DFT results

splitting of surface-bound BH$_{2}$N(C(CH$_{3}$)(NCH$_{3}$))(CH$_{3}$) into surface-bound BHN(C(CH$_{3}$)(NCH$_{3}$))(CH$_{3}$) and one hydrogen adatom on the (111) face of rhodium
functional: harmonic transition-state theory on optB88-vdW//rev-vdW-DF2
remark: the same calculation in rev-vdW-DF2 missed its lab check on barriers; a lower, chelated state may have been missed
log10 k$_{fwd}$ (s⁻¹) at 200 °C: 13.0
log10 k$_{fwd}$ (s⁻¹) at 300 °C: 13.1
log10 k$_{fwd}$ (s⁻¹) at 400 °C: 13.1

reaction Al(C2H5)2(Cp)* → Al(C2H5)2* + (Cp)* on Al-terminated RuAl(100)
functional: harmonic transition-state theory on rev-vdW-DF2
remark: this method missed its lab check on barriers; an adsorbate's ring lies on the surface, and has nearly left its metal
log10 k$_{fwd}$ (s⁻¹) at 200 °C: 8.5
log10 k$_{fwd}$ (s⁻¹) at 300 °C: 9.4
log10 k$_{fwd}$ (s⁻¹) at 400 °C: 10.0

reaction Ir(MeCp)* + H* → Ir* + MeCpH* on Ir(100), MeCpH: 1-methylcyclopentadiene
functional: harmonic transition-state theory on rev-vdW-DF2
remark: this method missed its lab check on barriers; only an estimate, as no saddle converged
log10 k$_{fwd}$ (s⁻¹ per site, unit coverages) at 200 °C: -8.9
log10 k$_{fwd}$ (s⁻¹ per site, unit coverages) at 300 °C: -5.2
log10 k$_{fwd}$ (s⁻¹ per site, unit coverages) at 400 °C: -2.7
300 °C reverse rate constant per site at unit coverages, log10(k/s⁻¹): 2.6

reaction H2* → 2 H* on Si-terminated PtSi(011) (axes b < a < c) precovered with 11.4 F per nm², surface cell area 1.58 nm²
functional: harmonic transition-state theory on RPBE//rev-vdW-DF2
remark: the surface itself rearranges; the layer rearranges into a lower form than its reference; an adsorbed state may be short-lived; the layer has a lower arrangement that the search missed; counts from the reactant's rearranged layer; the search may have missed a lower arrangement of the layer; may include a further rebuilding of the surface; the layer is metastable
log10 k$_{fwd}$ (s⁻¹) at 200 °C: -7.5
log10 k$_{fwd}$ (s⁻¹) at 300 °C: -4.4
log10 k$_{fwd}$ (s⁻¹) at 400 °C: -2.2

reaction CuCl* → Cu* + Cl* on Al/Cu-terminated η2-CuAl(001) (axes b < c < a)
functional: harmonic transition-state theory on optB88-vdW//rev-vdW-DF2
remark: the same calculation in rev-vdW-DF2 missed its lab check on barriers
log10 k$_{fwd}$ (s⁻¹) at 200 °C: 8.4
log10 k$_{fwd}$ (s⁻¹) at 300 °C: 9.1
log10 k$_{fwd}$ (s⁻¹) at 400 °C: 9.6
300 °C reverse rate constant per site at unit coverages, log10(k/s⁻¹): 10.1
log10 γ at 300 °C, γ = reaction probability per gas-surface collision: 0.0

dissociation of adsorbed Al(C$_{2}$H$_{5}$)$_{2}$Cl into Al(C$_{2}$H$_{5}$)$_{2}$* and Cl* on Al-terminated ZrAl$_{3}$(110) (D0₂₃ structure)
functional: harmonic transition-state theory on r2SCAN+rVV10//rev-vdW-DF2
remark: the same calculation in rev-vdW-DF2 missed its lab check on barriers; a reactant or product has no intact minimum
log10 k$_{fwd}$ (s⁻¹) at 200 °C: 10.9
log10 k$_{fwd}$ (s⁻¹) at 300 °C: 11.2
log10 k$_{fwd}$ (s⁻¹) at 400 °C: 11.4
log10 γ at 300 °C, γ = reaction probability per gas-surface collision: 0.0

the reaction Co(EtCp)2* → Co(cyclo[C(CHCH3)CHCHCHCH])(EtCp)* + H* on Co/Si-terminated CoSi2(110)
functional: harmonic transition-state theory on rev-vdW-DF2
remark: this method missed its lab check on barriers
log10 k$_{fwd}$ (s⁻¹) at 200 °C: 3.9
log10 k$_{fwd}$ (s⁻¹) at 300 °C: 5.4
log10 k$_{fwd}$ (s⁻¹) at 400 °C: 6.4
300 °C reverse rate constant per site at unit coverages, log10(k/s⁻¹): 7.1
log10 γ at 300 °C, γ = reaction probability per gas-surface collision: -0.1

conversion of adsorbed CH$_{3}$OH to adsorbed CH$_{3}$O plus adsorbed hydrogen on Ru(10-15) covered beforehand by 1.2 DMBD per nm², 1.69 nm² cell, dmbd: 2,3-dimethylbutadiene
functional: harmonic transition-state theory on optB88-vdW//rev-vdW-DF2
remark: the same calculation in rev-vdW-DF2 missed its lab check on clean surfaces' barriers
log10 k$_{fwd}$ (s⁻¹) at 200 °C: 9.6
log10 k$_{fwd}$ (s⁻¹) at 300 °C: 10.1
log10 k$_{fwd}$ (s⁻¹) at 400 °C: 10.5
300 °C reverse rate constant per site at unit coverages, log10(k/s⁻¹): 0.9

reaction Ti(N(CH3)2)Cl2* → TiCl2* + N(CH3)2* on Si-terminated C49-TiSi2(021) (axes a < c < b)
functional: harmonic transition-state theory on rev-vdW-DF2
remark: this method missed its lab check on barriers
log10 k$_{fwd}$ (s⁻¹) at 200 °C: 11.0
log10 k$_{fwd}$ (s⁻¹) at 300 °C: 11.2
log10 k$_{fwd}$ (s⁻¹) at 400 °C: 11.4
300 °C reverse rate constant per site at unit coverages, log10(k/s⁻¹): 7.7

elementary step SiCl$_{4}$(ads) → SiCl$_{3}$(ads) + Cl(ads) on CH$_{2}$CHCH$_{2}$-precovered (2.9 nm⁻²) δ-Ni$_{2}$Si(100) with Ni termination, indexed in the b < a < c setting, surface cell area 1.05 nm²
functional: harmonic transition-state theory on optB88-vdW//rev-vdW-DF2
remark: the same calculation in rev-vdW-DF2 missed its lab check on clean surfaces' barriers; the layer rearranges into a higher form than its reference, and a lower one may exist; may be too fast, as any rise to the separated fragments isn't counted
log10 k$_{fwd}$ (s⁻¹) at 200 °C: 1.0
log10 k$_{fwd}$ (s⁻¹) at 300 °C: 2.9
log10 k$_{fwd}$ (s⁻¹) at 400 °C: 4.2
log10 of the unblocked reaction probability per gas-surface encounter at 300 °C (no blocking by the layer): -7.5

reaction HfCp2N* → HfCp2* + N* on Hf/N-terminated HfN(100)
functional: harmonic transition-state theory on optB88-vdW//rev-vdW-DF2
remark: the same calculation in rev-vdW-DF2 missed its lab check on barriers; an adsorbate's ring lies on the surface, and has nearly left its metal; the barrier may be far too high, as the path may not begin at the reactant's lowest pose
log10 k$_{fwd}$ (s⁻¹) at 200 °C: -17.2
log10 k$_{fwd}$ (s⁻¹) at 300 °C: -12.0
log10 k$_{fwd}$ (s⁻¹) at 400 °C: -8.4

cleavage of Si$_{3}$H$_{8}$* into SiH$_{3}$SiHSiH$_{3}$* + H* on a tetragonal WSi$_{2}$(112) slab terminated by Si and pre-covered by 4.0 N(CH$_{3}$)$_{2}$ per nm², surface cell area 1.24 nm²
functional: harmonic transition-state theory on optB88-vdW//rev-vdW-DF2
remark: the same calculation in rev-vdW-DF2 missed its lab check on clean surfaces' barriers
log10 k$_{fwd}$ (s⁻¹) at 200 °C: -1.6
log10 k$_{fwd}$ (s⁻¹) at 300 °C: 0.6
log10 k$_{fwd}$ (s⁻¹) at 400 °C: 2.1
300 °C reverse rate constant per site at unit coverages, log10(k/s⁻¹): 0.4
log10 of the unblocked reaction probability per gas-surface encounter at 300 °C (no blocking by the layer): -11.2

reaction H2* + F* → HF* + H* on Si-terminated ZrSi2(021) (axes c < a < b)
functional: harmonic transition-state theory on RPBE//rev-vdW-DF2
log10 k$_{fwd}$ (s⁻¹ per site, unit coverages) at 200 °C: 1.4
log10 k$_{fwd}$ (s⁻¹ per site, unit coverages) at 300 °C: 3.4
log10 k$_{fwd}$ (s⁻¹ per site, unit coverages) at 400 °C: 4.8
300 °C reverse rate constant per site at unit coverages, log10(k/s⁻¹): 7.8

the reaction AlH3(N(CH3)3)* → AlH2(N(CH3)3)* + H* on Al-terminated θ-CuAl2(001) precovered with 21.9 Cu per nm², 1.46 nm² cell
functional: harmonic transition-state theory on rev-vdW-DF2
remark: this method missed its lab check on clean surfaces' barriers; the surface itself rearranges; the layer rearranges into a lower form than its reference; an adsorbed state may be short-lived; it may split as it lands; the layer has a lower arrangement that the search missed; counts from the reactant's rearranged layer; the layer is metastable; may be too fast, as any rise to the separated fragments isn't counted
log10 k$_{fwd}$ (s⁻¹) at 200 °C: 12.5
log10 k$_{fwd}$ (s⁻¹) at 300 °C: 12.6
log10 k$_{fwd}$ (s⁻¹) at 400 °C: 12.7

reaction Ni(Me-amd)2* → Ni(CH3NC(CH3)NCH2)(Me-amd)* + H* on Ni/Si-terminated NiSi(111) precovered with 3.9 I per nm², 1.54 nm² cell, Me-amd: N,N'-dimethylacetamidinate
functional: harmonic transition-state theory on RPBE//rev-vdW-DF2
remark: the surface itself rearranges; the layer rearranges into a higher form than its reference, and a lower one may exist; an adsorbed state may be short-lived; it may split as it lands; the barrier may be far too high, as the path may not begin at the reactant's lowest pose; may be too fast, as any rise to the separated fragments isn't counted
log10 k$_{fwd}$ (s⁻¹) at 200 °C: 0.0
log10 k$_{fwd}$ (s⁻¹) at 300 °C: 2.1
log10 k$_{fwd}$ (s⁻¹) at 400 °C: 3.6

elementary step HCHO(ad) → CH$_{2}$(ad) + O(ad) on acac-modified Mo(110) (ligand density 2.3 nm⁻²), 1.75 nm² cell, acac: acetylacetonate
functional: harmonic transition-state theory on optB88-vdW//rev-vdW-DF2
remark: the same calculation in rev-vdW-DF2 missed its lab check on clean surfaces' barriers; the layer has a lower arrangement that the search missed
log10 k$_{fwd}$ (s⁻¹) at 200 °C: 8.2
log10 k$_{fwd}$ (s⁻¹) at 300 °C: 9.1
log10 k$_{fwd}$ (s⁻¹) at 400 °C: 9.7